{"compound": "bare Ru(0001)", "system": "reaction HfCl4 → HfCl3* + Cl* at a full inhibitor layer of pivalic acid (bound by tBuCOOH → C5H9O2* + ½ H2; 3.8 per nm²), less one molecule per cell,, 1.57 nm² cell, gas at 10 Pa", "method": "transition-state theory on optB88-vdW//r2SCAN+rVV10", "remark": "not checked against measurements; from a constrained structure, not a true saddle; the inhibitors move aside, over an unknown barrier; the rate leaves out the wait in a deeper state, so may be far too fast; the top may be a constrained point on the way into the layer; with estimated vibrations", "log10 of the net turnover frequency in s⁻¹ at 350 °C, neglecting competing reactions": -1.3}
{"compound": "clean (110) facet of Mo", "system": "H2 adsorbed on a full inhibitor layer of iodoethane (bound by EtI → C2H5* + I*; 2.6 per nm²), 1.54 nm² periodic slab, gas held at 10 Pa", "method": "transition-state theory on r2SCAN+rVV10", "remark": "this method missed its lab check on layers' densities and losses", "log10 θ_mol,eq (fractional, non-reactive) at 250 °C": -6.9}
{"compound": "amorphous Al₂O₃ surface with 7.2 F atoms per nm²", "system": "bis(ethylcyclopentadienyl)ruthenium adsorbed on a full inhibitor layer of aniline (bound by aniline → aniline*; 0.9 per nm²), 1.11 nm² periodic slab, gas held at 10 Pa", "method": "transition-state theory on optB88-vdW//r2SCAN+rVV10", "remark": "not checked against measurements; one patch of a glass that a learned potential made; the slab has a lower form; with estimated vibrations", "log10 θ_mol,eq (fractional, non-reactive) at 250 °C": -4.4}
{"compound": "tungsten (110) surface with an ordered (2×1) oxygen adlayer in three-fold hollows at half-monolayer coverage", "system": "reaction [C6H6N]* + MoO2Cl2 → Cl* + [C6H6N]MoO2Cl at a full inhibitor layer of aniline (bound by aniline → C6H6N* + ½ H2; 3.5 per nm²), 1.70 nm² supercell", "method": "rev-vdW-DF2//r2SCAN+rVV10", "remark": "not checked against measurements", "E(adsorbed products) − E(separated reactants) [eV]": 0.22, "reaction energy to the fully separated products, referenced to the separated reactants [eV]": 0.64}